| Crystal | Space group | System | Method | Remark | Result |
|---|---|---|---|---|---|
| SrMg2N2 | P-3m1 | neutral Sr interstitial, 30-atom cell | DFT-PBE | - | largest atomic shift in the host crystal 0.355 Å |
| NbVC | P3m1 | (11-20) facet, 4.5-Å-thick slab | DFT (LDA) | doubtful: it includes the strain energy of another functional's geometry | surface energy γ 3.4 J/m2 |
| Ta₅NbC₆ | C2/m | (100) facet, 14.2-Å-thick slab | DFT (r2SCAN) | - | electronic DOS in a window of about ±0.2 eV centered on the Fermi energy 0.355 states/eV per atom |
| Hf3Zr2S5Te5 | P3m1 | - | SCAN | - | electronic DOS in a window of about ±0.4 eV centered on the Fermi energy 0.208 states/eV per atom |
| CdSnSi₂O₇ | C2 | In at the Si position (InSi), sublattice concentration 1/6 | DFT-PBEsol | - | net spin magnetic moment per cell 0.999 μ_B; maximum spin magnetic moment on a single atom 0.140 μ_B |
| NbVO₅ | Pnma | Sn at the vanadium position (Sn_V), sublattice concentration 1/4 | DFT-PBEsol | - | length of lattice vector a 12.02 Å; unit-cell parameter b 5.597 Å; cell parameter along the c axis 7.060 Å; mean dopant–neighbour distance over the 4 closest atoms 1.913 Å; ΔV_atom/V_atom 3.041 % |
| NiFe | R-3m | (11-20) facet, 6.3-Å-thick slab | DFT-PBE | - | net magnetization 1.8 μB/atom |
| Au6CdZrSe3S3 | R3 | - | DFT-PBEsol | - | calculated VBM–CBM gap 0.3 eV |